Calculated properties

VASP (PBE+U) run on Hg impurity in Al2Ga34N36 finished: capture barrier for holes = 0.474 eV, DLTS peak temperature T_m = 530 K, emission energy = 2.14 eV
HSE06 configuration-coordinate curves (equal parabolas), with PBE+U band edges corrected to HSE06 run on Ba in Al3Ga33N36 finished: capture barrier for holes = 0.459 eV
HSE06 configuration-coordinate curves (equal parabolas), with PBE+U band edges corrected to HSE06 run on As impurity in Al22Ga14N36 finished: capture barrier for holes = 0.201 eV
HSE06 configuration-coordinate curves (equal parabolas), with PBE+U band edges corrected to HSE06 run on P impurity in AlN finished: capture barrier for holes = 0.151 eV
HSE06 configuration-coordinate curves (equal parabolas), with PBE+U band edges corrected to HSE06 run on Mg impurity in Al8Ga28N36 finished: capture barrier for holes = 0.0205 eV
VASP (PBE+U) run on Hg impurity in GaN finished: capture barrier for holes = 0.427 eV
VASP (PBE+U) run on Hg impurity in Al13Ga19In4N36 finished: capture barrier for holes = 0.297 eV, emission energy = 2.19 eV
VASP (PBE+U) run on GaN containing the Hg–O defect complex finished: capture barrier for holes = 0.0257 eV, log10 of the hole-capture rate coefficient = -6.71 cm³/s, emission energy = 2.59 eV
VASP (PBE+U) run on Hg impurity in Al18Ga12In6N36 finished: capture barrier for holes = 0.334 eV, DLTS peak temperature T_m = 508 K, emission energy = 2.09 eV
HSE06 configuration-coordinate curves (equal parabolas), with PBE+U band edges corrected to HSE06 run on C in Ga32In4N36 finished: capture barrier for holes = 0.118 eV
HSE06 configuration-coordinate curves (equal parabolas), with PBE+U band edges corrected to HSE06 run on Hg impurity in Al18Ga18N36 finished: capture barrier for holes = 0.763 eV